r2SCAN ΔSCF on r2SCAN+rVV10 geometries run on hydroxylated α-Al₂O₃(11̄02) (4.1 terminal OH/nm², 4.1 bridging OH/nm²), Br atom (bonded to Al of the surface; accepting an H bond from O) of reacted HBr (split into Br (on Al) and H (on O)), coverage 0.82 per nm² (remark: its lab check passed, but had no case like this; other products may be lower) finished: Br 3d5/2 binding energy (referenced to the vacuum level of the adsorbate-free surface, calibrated to one measured line) = 73.72 eV